{"formula": "fcc Ir Σ11 (113)[1-10] symmetric tilt GB with Cl at the boundary", "case": "1.17 at/nm² of solute", "xc": "r2SCAN", "remark": "this method missed its lab check", "solute segregation energy from its most stable site in bulk Ir to the most favourable segregation site (negative for exothermic segregation) [eV]": -1.23}